DFT results

| Formula | Symmetry | Theory | Average volume per atom [Å^3/atom] |
|---|---|---|---|
| AlAg3O3 | #155 | WC | 14.2 |